r²SCAN+rVV10 predicts that C10H14Cl4CoN4 (space group C2/c) has an electron effective mass along a direction 20° from [10−1] of 11 m_0 and an electron effective mass me* along the b direction of 48 m_0.

r²SCAN+U gives LiNiPO4 (space group Pnma) an electron effective mass me* along the b direction of 3.0 m_0 and an electron effective mass along [100] of 23 m_0.

r²SCAN predicts that Na2BaNiH8 (space group P-3m1) has an in-plane electron effective mass m*ab of 0.63 m_0 and an effective electron mass in the c direction of 0.54 m_0.

r²SCAN+rVV10 gives BaSm2Te4 (space group Pnma) an electron effective mass me* along the b direction of 0.25 m_0, an effective electron mass in the c direction of 0.61 m_0 and an electron effective mass along [100] of 1.1 m_0.

r²SCAN gives LaAuOSe (space group P4bm) an in-plane electron effective mass m*ab of 0.40 m_0 and an effective electron mass in the c direction of 0.35 m_0.

r²SCAN+rVV10 predicts that CsErTa6Cl18 (space group P-31c) has an in-plane electron effective mass m*ab of 13 m_0 and an effective electron mass in the c direction of 6.5 m_0.

r²SCAN predicts that BaCaBe2(BO3)2F2 (space group P-3c1) has an in-plane electron effective mass m*ab of 0.62 m_0 and an effective electron mass in the c direction of 0.53 m_0.

r²SCAN+rVV10 predicts that Rb2Li2NpTe4 (space group C2/m) has an electron effective mass me* along the b direction of 2.7 m_0, a conduction-band effective mass 8° off the bc-plane normal of 7.2 m_0 and a me* (8° from [001]) of 24 m_0.

r²SCAN+rVV10 predicts that In2Ga3As3S3 (space group Pmm2) has an electron effective mass along [100] of 0.12 m_0, an effective electron mass in the c direction of 0.15 m_0 and an electron effective mass me* along the b direction of 0.15 m_0.

r²SCAN+rVV10 gives PtS6Cl2 (space group P-1) an electron effective mass along a direction 14° from [1−1−1] of 0.55 m_0, an electron effective mass along a direction 11° from [11−1] of 2.1 m_0 and an electron effective mass along a direction 21° from [101] of 5.9 m_0.

r²SCAN+U+rVV10 predicts that RbTl2VCl6 (space group R-3) has an in-plane electron effective mass m*ab of 12 m_0 and an effective electron mass in the c direction of 4.2 m_0.

r²SCAN gives K2Ca2PoO6 (space group C2/m) an electron effective mass me* along the b direction of 0.75 m_0, a conduction-band effective mass 2° off the bc-plane normal of 0.83 m_0 and a me* (2° from [001]) of 1.2 m_0.

r²SCAN+U predicts that CrTi2F9 (space group C2) has an electron effective mass me* along the b direction of 1.4 m_0 and an effective electron mass at 35° to the ab-plane normal of 1.5 m_0.

r²SCAN predicts that Sr3Al2O5Cl2 (space group P2_12_12_1) has an electron effective mass along [100] of 0.41 m_0, an effective electron mass in the c direction of 0.42 m_0 and an electron effective mass me* along the b direction of 0.42 m_0.

r²SCAN predicts that olivine-type Mg2SiS4 has an electron effective mass me* along the b direction of 0.34 m_0, an electron effective mass along [100] of 0.39 m_0 and an effective electron mass in the c direction of 1.3 m_0.

r²SCAN gives Y3AgO6 (space group P-1) an effective electron mass along a direction 11° from [010] of 1.0 m_0, an electron effective mass along a direction 6° from [10−1] of 2.3 m_0 and a conduction-band effective mass 24° off the bc-plane normal of 5.9 m_0.

r²SCAN predicts that KV5Se8 (space group Cm) has a conduction-band effective mass 10° off the bc-plane normal of 1.9 m_0, a me* (10° from [001]) of 2.8 m_0 and an electron effective mass me* along the b direction of 7.8 m_0.

r²SCAN+U predicts that MnP2O7 (space group P2_1/c) has an effective electron mass in the c direction of 0.57 m_0, an electron effective mass me* along the b direction of 0.80 m_0 and an effective electron mass along a* of 50 m_0.

r²SCAN+rVV10 gives VSeBr (space group C2/m) an electron effective mass me* along the b direction of 2.8 m_0, an effective electron mass in the c direction of 2.8 m_0 and an effective electron mass along a* of 38 m_0.

r²SCAN+rVV10 predicts that Rb3NiO2 (space group P4_2/mnm) has an in-plane electron effective mass m*ab of 3.1 m_0 and an effective electron mass in the c direction of 6.6 m_0.

r²SCAN gives BaBe2N2 (space group I4/mcm) an in-plane electron effective mass m*ab of 0.56 m_0 and an effective electron mass in the c direction of 0.37 m_0.

r²SCAN gives BaFeCd2H8 (space group P-3m1) an in-plane electron effective mass m*ab of 0.92 m_0 and an effective electron mass in the c direction of 0.51 m_0.

r²SCAN gives Ag5Cu3HP4O16 (space group C2/c) an electron effective mass me* along the b direction of 5.7 m_0.

r²SCAN+rVV10 gives Bi2Se2S (space group Immm) an electron effective mass me* along the b direction of 0.039 m_0, an electron effective mass along [100] of 0.45 m_0 and an effective electron mass in the c direction of 1.6 m_0.

r²SCAN+U predicts that FeHfF6 (space group P-1) has a conduction-band effective mass at 2° from the a axis of 11 m_0 and an effective electron mass at 18° to the ab-plane normal of 33 m_0.

r²SCAN+rVV10 gives NaPb2ScCl8 (space group P2/m) an electron effective mass along a direction 5° from [101] of 0.80 m_0, an electron effective mass along a direction 2° from [10−1] of 1.7 m_0 and an electron effective mass me* along the b direction of 5.9 m_0.

r²SCAN+U gives SrNiIrO6 (space group P312) an in-plane electron effective mass m*ab of 27 m_0 and an effective electron mass in the c direction of 17 m_0.

r²SCAN gives Li2Hg2TeO6 (space group C2/m) an electron effective mass along a direction 20° from [10−1] of 0.43 m_0, an electron effective mass me* along the b direction of 0.80 m_0 and a conduction-band effective mass 21° off the bc-plane normal of 1.1 m_0.

r²SCAN+rVV10 gives AlSbSe3 (space group Cmc2_1) an electron effective mass me* along the b direction of 0.63 m_0, an electron effective mass along [100] of 0.80 m_0 and an effective electron mass in the c direction of 4.0 m_0.

r²SCAN+rVV10 gives RbTbTe4 (space group P4/nbm) an in-plane electron effective mass m*ab of 0.40 m_0 and an effective electron mass in the c direction of 5.5 m_0.

r²SCAN gives GdBiCu2O2S2 (space group P4mm) an in-plane electron effective mass m*ab of 0.23 m_0 and an effective electron mass in the c direction of 0.71 m_0.

r²SCAN gives Tl4Ba3O9 (space group R3) an in-plane electron effective mass m*ab of 0.32 m_0 and an effective electron mass in the c direction of 0.27 m_0.